Calculated properties

According to MACE-MPA-0 (machine-learned potential), Nb₃Mo₂TiC₃ in R3 has a formation energy of -0.44 eV/atom.
At the GW (G₀W₀@r2SCAN) level, Zn₄Hg₃CdTe₈ in P3m1 shows a calculated smallest direct gap of 0.811 eV.